Computed values

tetragonal La12InSn3 (P4/mmm); r2SCAN meta-GGA; total spin magnetization with SOC 0.50 μB per formula unit
monoclinic Hf2Ni2P3 (C2/m); r2SCAN meta-GGA; CIELAB lightness 74; a* 1; CIELAB b* (+ yellow, − blue) 2; chroma in the CIE L*a*b* colour space 3
triclinic V5W3O20 (P1); r2SCAN+U; Curie temperature 9.0 K; T_MF 17 K; θ_CW 17 K; magnon bandwidth 15 meV; spin stiffness D 20 meV Å²; exchange stiffness A 0.07 pJ/m
LaSnSb (Cmcm); r2SCAN+rVV10; CIELAB lightness 81; a* -2; CIELAB b* (+ yellow, − blue) 6; chroma in the CIE L*a*b* colour space 6